r2SCAN predicts that tetragonal HfNbNi2 (P4/mmm) has a net magnetization of 0.00 Bohr magnetons per atom.

r2SCAN+rVV10 predicts that tetragonal CrRuO5 (P-421m) has a net magnetization of 0.29 Bohr magnetons per atom.

r2SCAN gives monoclinic Lu4O5 (Cc) a net magnetization of 0.00 Bohr magnetons per atom.

r2SCAN+rVV10 gives ZnSn2SiO5 (P21/c) a net magnetization of 0.00 Bohr magnetons per atom.

r2SCAN predicts that hexagonal lanthanum trialuminide (P-62m) has a net magnetization of 0.00 Bohr magnetons per atom.

r2SCAN gives YMn3AlB (Amm2) a net magnetization of 0.00 Bohr magnetons per atom.

r2SCAN predicts that trigonal GaRuO3 (P-3m1) has a net magnetization of 0.00 Bohr magnetons per atom.

r2SCAN predicts that Bi2MgO6 (P42/mnm) has a net magnetization of 0.00 Bohr magnetons per atom.